Simulation summary

[DFT-LDA] 6-layer stack of BN in Ab Bc Ca Bc Ca Ab stacking, anion positions in capital letters, lowest atomic plane first (remark: not checked against measurements): valence band edge referenced to the upper vacuum level = -5.690 eV, conduction-band minimum (CBM) measured from the upper-surface vacuum level = -1.782 eV